Computed values

Within transition-state theory on rev-vdW-DF2//r2SCAN+rVV10, the reaction WCl5 → WCl4* + Cl* on amorphous SiO<sub>2</sub> with 4.1 OH per 100 Å² of surface (1.45 nm² cell, gas at 10 Pa) (remark: this method missed its lab check on sticking probabilities; one patch of a glass that a learned potential made; the slab has a lower form; with estimated vibrations) is found to have a log10 of the net rate per site in s⁻¹ at 150 °C, ignoring competing reactions of -24.4, a log10 of the net rate per site in s⁻¹ at 250 °C, ignoring competing reactions of -19.8, a log10 of the net rate per site in s⁻¹ at 350 °C, ignoring competing reactions of -16.7 and a log10 of the net rate per site in s⁻¹ at 450 °C, ignoring competing reactions of -14.5.